Simulation summary

With r2SCAN+D3(BJ)-ATM, we obtain for a neutral vacancy on the selenium sublattice (V_Se) (site 2 of 3) in Cd2 Hg1 Se3 (space group P2₁) (24 atoms per supercell) a theoretical largest energy gap near the Fermi level of 1.143 eV and a theoretical occupied-unoccupied gap of 1.143 eV.
In the lab, GeO2 (P3121) shows a band gap of 6.6 eV (hexagonal, quartz type). With CAM-B3LYP, we obtain for α-quartz GeO₂ a theoretical largest energy gap near the Fermi level of 8.645 eV and a theoretical occupied-unoccupied gap of 8.645 eV.
Calculations on Cl3 Mg1 Rb1 (space group P6₃/mmc) with DD-r2SCANH yield a theoretical largest energy gap near the Fermi level of 8.507 eV and a theoretical occupied-unoccupied gap of 8.507 eV.
In experiments on ZnV2O4 (phase not stated), the ordered moment is 0.8 μB (for V, 4.2 K). Calculations on ZnV2O4 (space group R3m) with HSE03 (remark: doubtful) yield a theoretical largest energy gap near the Fermi level of 2.115 eV, a theoretical occupied-unoccupied gap of 2.115 eV and a largest local spin magnetic moment μ_spin of 1.838 μB.
Calculations on a phosphorus atom occupying a selenium lattice site (P_Se) (site 3 of 4) in ordered Cd₀.₇₅Hg₀.₂₅Se (space group Pm) (dopant: P, 6.25%) with DFT (r2SCAN) yield a theoretical largest energy gap near the Fermi level of 0.626 eV and a theoretical occupied-unoccupied gap of 0.000 eV.
Calculations on Zr substituting for Ca in Sr5Ca (space group Pmmn) (1 in 4) with r2SCAN0 (remark: doubtful) yield a theoretical largest energy gap near the Fermi level of 0.617 eV, a theoretical occupied-unoccupied gap of 0.617 eV and a cell spin magnetic moment of 4 μB.
Calculations on a selenium atom occupying a chlorine lattice site (Se_Cl) in As2 Cl2 Hg3 (space group P-1) (on 1 of 10 sublattice sites) with r2SCAN+D4+SOC yield a theoretical largest energy gap near the Fermi level of 0.771 eV and a theoretical occupied-unoccupied gap of 0.000 eV.
With hybrid DFT (HSE06), we obtain for F6 Rb2 Rh1 (space group P-3m1) (remark: doubtful) a theoretical largest energy gap near the Fermi level of 2.228 eV.
As measured, undoped HfO2 (monoclinic, P21/c) has a band gap of 5.8 eV. With GW (G₀W₀@r2SCAN), we obtain for a cobalt atom occupying a hafnium lattice site (Co_Hf) in cotunnite HfO₂ (space group Pnma) (dopant: Co, 25%) (remark: doubtful: the cells may be in different spin or electronic states, so their differences needn't come from the stated change) a theoretical largest energy gap near the Fermi level of 1.441 eV and a theoretical occupied-unoccupied gap of 1.441 eV.
With DD-RSH-CAM, we obtain for Te substituting for Ti in tetragonal PbTiO3 (space group P4mm) (1 in 8) a theoretical largest energy gap near the Fermi level of 3.932 eV and a theoretical occupied-unoccupied gap of 3.932 eV.
Calculations on an antimony atom occupying a sulfur lattice site (Sb_S) in As1 Cu1 Li2 S4 (space group I-42m) (on 1 of 20 sublattice sites) with hybrid DFT (HSE06) yield a theoretical largest energy gap near the Fermi level of 1.252 eV, a theoretical occupied-unoccupied gap of 1.252 eV, a cell spin magnetic moment of 1 μB and a largest local spin magnetic moment μ_spin of 0.318 μB.
Calculations on an antimony atom occupying a phosphorus lattice site (Sb_P) (site 4 of 5) in As1 Ga1 In5 P5 (space group P3m1) (on 1 of 20 sublattice sites) with hybrid DFT (HSE06) yield a theoretical largest energy gap near the Fermi level of 0.760 eV and a theoretical occupied-unoccupied gap of 0.760 eV.
Calculations on Al1 Ga4 P1 Sb4 (space group Imm2) with DD-RSH-CAM+SOC yield a theoretical largest energy gap near the Fermi level of 0.576 eV and a theoretical occupied-unoccupied gap of 0.576 eV.
With DFT-PBEsol, we obtain for Pb substituting for Al in LuAlO3 (space group Imma) (1 in 8) a theoretical largest energy gap near the Fermi level of 1.857 eV and a theoretical occupied-unoccupied gap of 0.023 eV.
Experiment gives undoped SiC (3C, F-43m) a band gap of 2.2 eV (bulk). With DFT-PBEsol, we obtain for a tellurium atom occupying a silicon lattice site (Te_Si) in β-SiC (on 1 of 16 sublattice sites) a theoretical largest energy gap near the Fermi level of 1.182 eV and a theoretical occupied-unoccupied gap of 0.000 eV.
Experimentally, unstrained BaSnO3 (perovskite, Pm-3m) has a band gap of 3.1 eV. With PBEsol0, we obtain for BaSnO3 (space group P4/mmm) (under -3% of biaxial strain in the (001) plane) a theoretical largest energy gap near the Fermi level of 3.800 eV and a theoretical occupied-unoccupied gap of 3.800 eV.
Calculations on Sr1 Te3 (space group P-42₁m) with OFR2 yield a theoretical largest energy gap near the Fermi level of 0.744 eV and a theoretical occupied-unoccupied gap of 0.744 eV.
Calculations on a neutral vacancy on the oxygen sublattice (V_O) in As1 F5 O1 Rb2 (space group I4mm) (36 atoms per supercell) with r2SCAN+D3(BJ)-ATM yield a theoretical largest energy gap near the Fermi level of 4.090 eV and a theoretical occupied-unoccupied gap of 4.090 eV.
Calculations on a phosphorus atom occupying an oxygen lattice site (P_O) (2-fold site) in wolframite-type InVO₄ (space group P2/c) (dopant: P, 12.5%) with hybrid DFT (HSE06) (remark: doubtful) yield a theoretical largest energy gap near the Fermi level of 1.360 eV.
Calculations on Al5 As8 Ga1 In2 (space group Pm) with DFT (LDA) yield a theoretical largest energy gap near the Fermi level of 0.830 eV and a theoretical occupied-unoccupied gap of 0.830 eV.
Calculations on a neutral Cd vacancy (next to 2 Se and 2 Te) in Cd2HgSeTe2 (space group Cm) (36-atom cell) with DFT (r2SCAN) yield a theoretical largest energy gap near the Fermi level of 0.680 eV and a theoretical occupied-unoccupied gap of 0.000 eV.
With hybrid DFT (HSE06), we obtain for a zinc atom occupying a silver lattice site (Zn_Ag) (site 3 of 4) in ordered AgTe₀.₅S₀.₅ (space group P1) (on 1 of 16 sublattice sites) (remark: doubtful: it relaxed to a cell whose proportions differ from the given one's by over 8%) a theoretical largest energy gap near the Fermi level of 0.356 eV and a theoretical occupied-unoccupied gap of 0.000 eV.
Calculations on Ga1 La3 Mn1 Se7 (space group P6₃) with HISS (remark: not the ground state) yield a theoretical largest energy gap near the Fermi level of 2.904 eV, a theoretical occupied-unoccupied gap of 2.904 eV and a largest local spin magnetic moment μ_spin of 4.607 μB.
Calculations on a lead atom occupying a gallium lattice site (Pb_Ga) (site 2 of 3) in Al1 Ga3 In2 P6 (space group Pm) (on 1 of 6 sublattice sites) with DD-r2SCANH (remark: doubtful) yield a theoretical largest energy gap near the Fermi level of 0.576 eV, a cell spin magnetic moment of 0.001 μB and a largest local spin magnetic moment μ_spin of 0.000 μB.